{"compound": "amorphous InGaZnO4", "system": "Ga atom (bonded to 4 O; 3.57 Å from the defect) at an O vacancy holding one H (charge -1; as H on metal; the missing O was bonded to 2 In and 1 Zn; nearest metals In at 1.9 Å, Zn at 2.2 Å, In at 2.2 Å, Ga at 3.3 Å and Ga at 3.6 Å)", "method": "r²SCAN", "remark": "not checked against measurements; a learned potential made the glass; it may ionize in a larger cell; metals trap two of the electrons, and in HSE06 such forms are almost never as stable as charge +1; includes a lasting rearrangement of the glass; without the cell's charged background, about 0.2 eV higher per unit of positive charge; with the core hole its sign may differ", "initial-state Ga 1s binding-energy shift (relative to its element's mean in the defect-free film) [eV]": -0.21, "initial-state Ga 1s binding-energy shift (relative to the same atom without the defect) [eV]": -0.16}